Simulation summary

With SG4, we obtain for CaAuAgGe2 in I-4m2 a density of states within about 0.2 eV of the Fermi level of 0.290 states/eV per atom.

Calculations on tetragonal CdNbNi2 in P4/mmm, no. 123 with r2SCAN+rVV10 yield a density of states within about 0.2 eV of the Fermi level of 0.679 states/eV per atom.

Calculations on CaScSb in I4/mmm with r2SCAN yield a density of states within about 0.2 eV of the Fermi level of 1.029 states/eV per atom, a shear modulus (Hill average) of 31.79 GPa, a Young's modulus (Hill average) of 79.32 GPa, an elastic constant C11 of 91.83 GPa, an elastic constant C12 of 31.42 GPa and an elastic constant C13 of 29.06 GPa.

With PBEsol, we obtain for tetragonal MgLu2Al7 in P-4m2, no. 115 (remark: doubtful) a density of states within about 0.2 eV of the Fermi level of 0.370 states/eV per atom.

Calculations on tetragonal Pt5SnSi in P4/mmm, no. 123 with vdW-DF yield a density of states within about 0.2 eV of the Fermi level of 0.166 states/eV per atom.

Calculations on tetragonal Ir2MnAl in P4/mmm, no. 123 with BLYP yield a density of states within about 0.2 eV of the Fermi level of 0.649 states/eV per atom, a mean Fermi velocity of 2.885 10⁵ m/s, a spin polarisation near the Fermi level of 84.30 % and a largest spin moment on one atom of 3.597 μB.

With r2SCAN, we obtain for orthorhombic MnPd2 in Immm, no. 71 (remark: not the ground state) a density of states within about 0.2 eV of the Fermi level of 0.384 states/eV per atom, a mean Fermi velocity of 6.857 10⁵ m/s, a spin polarisation near the Fermi level of -30.42 % and a largest spin moment on one atom of 4.251 μB. Experimentally, MnPd2 (orthorhombic, Pnma) has an ordered moment of 4 μB (powder, for Mn, sample with 32 at% Mn, neutron diffraction).

Calculations on Cr2Ir in Fd-3m with optPBE-vdW yield a density of states within about 0.2 eV of the Fermi level of 0.762 states/eV per atom.